First-principles data

ordered Sc0.625In0.375N [P4mm, no. 99], S_N defect (site 8 of 8), dopant: S, 3.12% | DFT-r2SCAN (remark: doubtful) | M_tot per cell: 0.111 μB | largest atomic spin magnetic moment: 0.018 μB
AgCl6Na2Sb [R3, no. 146], Mn_Ag defect, sublattice concentration 1/4 | DFT-PBEsol | M_tot per cell: 4 μB | largest atomic spin magnetic moment: 4.079 μB
O2TeU2 [I4/mmm, no. 139], Te_i^{×} defect, 25-atom supercell | DFT-PBEsol | M_tot per cell: 27.79 μB | largest atomic spin magnetic moment: 2.012 μB
Al3GaIn2Sb6 [P3m1, no. 156], V_In^{×} defect (site 1 of 2), 36-atom supercell | MVS (remark: doubtful: the moment doesn't fit the electron count, so bands are partly filled on this k-mesh) | M_tot per cell: 1.167 μB | largest atomic spin magnetic moment: 0.277 μB